Calculated properties

the reaction Rh(hfac)(CO)2* → Rh(hfac)(CO)* + CO* on Rh(100) (hfac: hexafluoroacetylacetonate) was studied in harmonic transition-state theory on rev-vdW-DF2 (remark: this method missed its lab check on barriers), where its log10 of the forward rate constant in s⁻¹ (200 °C) equals 10.6, its log10 of the forward rate constant in s⁻¹ (300 °C) equals 11.0, its log10 of the forward rate constant in s⁻¹ (400 °C) equals 11.3, its log10 of the backward rate constant in s⁻¹ (300 °C, per site at unit coverages) equals 9.6 and its log10 of the reaction probability per collision from the gas (300 °C) equals 0.0.
the elementary step CH3CH(CH3)OH* → CH3CH(CH3)O* + H* on the Ru(0001) surface precovered by 3.1 Me-amd nm⁻² (1.59 nm² cell, Me-amd: N,N'-dimethylacetamidinate) was studied in harmonic transition-state theory on r2SCAN+rVV10//rev-vdW-DF2 (remark: the same calculation in rev-vdW-DF2 missed its lab check on clean surfaces' barriers; may be too fast, as any rise to the separated fragments isn't counted), where its log10 of the forward rate constant in s⁻¹ (200 °C) equals 7.1, its log10 of the forward rate constant in s⁻¹ (300 °C) equals 7.8, its log10 of the forward rate constant in s⁻¹ (400 °C) equals 8.4 and its log10 of the reaction probability per collision from the gas (300 °C, if the layer doesn't block it) equals -4.3.
Within harmonic transition-state theory on optB88-vdW//rev-vdW-DF2, the reaction HI* + O* → OH* + I* on Mo(110) precovered with 10.7 O per nm² (1.12 nm² cell) (remark: the same calculation in rev-vdW-DF2 missed its lab check on clean surfaces' barriers; the layer has a lower arrangement that the search missed) is found to have a log10 of the forward rate constant in s⁻¹ (200 °C, per site at unit coverages) of 6.0, a log10 of the forward rate constant in s⁻¹ (300 °C, per site at unit coverages) of 7.2, a log10 of the forward rate constant in s⁻¹ (400 °C, per site at unit coverages) of 8.0 and a log10 of the backward rate constant in s⁻¹ (300 °C, per site at unit coverages) of -1.8.
Within harmonic transition-state theory on RPBE//rev-vdW-DF2, the surface reaction cyclo[CH(O)CHCH2CH2CHCH](ads) → chd(ads) + O(ads) on Ir(100) (chd: 1,3-cyclohexadiene) is found to have a log10 of the forward rate constant in s⁻¹ (200 °C) of 3.7, a log10 of the forward rate constant in s⁻¹ (300 °C) of 5.3, a log10 of the forward rate constant in s⁻¹ (400 °C) of 6.5 and a log10 of the backward rate constant in s⁻¹ (300 °C, per site at unit coverages) of -0.4.
Within harmonic transition-state theory on RPBE//rev-vdW-DF2, the reaction Cu(CF3C(O)CC(CF3)O)* → Cu* + CF3C(O)CC(CF3)O* on Al/Cu-terminated θ-CuAl2(101) (remark: an earlier saddle may be higher) is found to have a log10 of the forward rate constant in s⁻¹ (200 °C) of 10.3, a log10 of the forward rate constant in s⁻¹ (300 °C) of 10.7, a log10 of the forward rate constant in s⁻¹ (400 °C) of 10.9 and a log10 of the backward rate constant in s⁻¹ (300 °C, per site at unit coverages) of 12.8.
the decomposition of adsorbed Ni(CH3N(CH3)CH2CHN(CH3)CH3)Cl2 to adsorbed NiCl2 and CH3N(CH3)CH2CHN(CH3)CH3 species on the Al/Ni-terminated (110) surface of NiAl was studied in harmonic transition-state theory on r2SCAN+rVV10//rev-vdW-DF2 (remark: the same calculation in rev-vdW-DF2 missed its lab check on barriers), where its log10 of the forward rate constant in s⁻¹ (200 °C) equals 8.8, its log10 of the forward rate constant in s⁻¹ (300 °C) equals 9.7, its log10 of the forward rate constant in s⁻¹ (400 °C) equals 10.4 and its log10 of the backward rate constant in s⁻¹ (300 °C, per site at unit coverages) equals 8.3.